AlTi2V2N3 (space group P63/mmc), no spin by r2SCAN -> mass per unit volume 5.20 g/cc, E_coh 5.99 eV/atom, density of states at the Fermi energy 0.562 per eV per atom
GaOF (space group Pnma) by optB86b-vdW -> mass per unit volume 5.00 g/cc, E_hull (compound itself excluded from the hull) 22 meV atom⁻¹
Hf2P (space group I4/mcm) by r2SCAN -> mass per unit volume 12.14 g/cc, E_coh 6.42 eV/atom, density of states at the Fermi energy 0.47 per eV per atom
La2SnTe (space group I41/amd) by r2SCAN -> mass per unit volume 6.16 g/cc, E_hull (compound itself excluded from the hull) -3 meV atom⁻¹, E_coh 4.78 eV/atom, density of states at the Fermi energy 0.16 per eV per atom
double perovskite Ba2InSbO6 by r2SCAN -> mass per unit volume 7.08 g/cc, E_hull (compound itself excluded from the hull) -73 meV atom⁻¹, E_coh 5.02 eV/atom [expt.: Ba2InSbO6 (tetragonal): density 7.33 g/cm³]
Ca4Rh7Bi6 (space group Im-3m) by r2SCAN -> mass per unit volume 9.89 g/cc, E_hull (compound itself excluded from the hull) -54 meV atom⁻¹, E_coh 4.08 eV/atom, density of states at the Fermi energy 0.36 per eV per atom
Sr2NBr (space group R-3m) by r2SCAN -> mass per unit volume 4.55 g/cc, E_hull (compound itself excluded from the hull) -109 meV atom⁻¹, E_coh 3.95 eV/atom
La2Te5 (space group Cmcm) by r2SCAN+rVV10 -> mass per unit volume 6.75 g/cc, E_hull (compound itself excluded from the hull) 1 meV atom⁻¹, E_coh 4.39 eV/atom, density of states at the Fermi energy 0.18 per eV per atom